DFT results

We ran LDA on Al6Sb5As (Pm) (under uniaxial strain of +3% in the [100] direction) and found that its calculated direct gap Eg,dir is 0.549 eV. We ran r²SCAN on ordered CdSn0.5Ge0.5As2 (Aem2) and found that its formation enthalpy is -0.14 eV per atom. When LaAgSTe (P21/c) (-1.6% biaxial strain in the (010) plane) is calculated with PBE, the longest La bond length in the first coordination shell is 3.034 angstrom and the strain perpendicular to the (010) plane is 1.403 %. When intermetallic BaPt5 (P6/mmm) (biaxially strained by -0.5% in the (11-20) plane) is calculated with PBEsol, the strain perpendicular to the (11-20) plane is 0.548 %.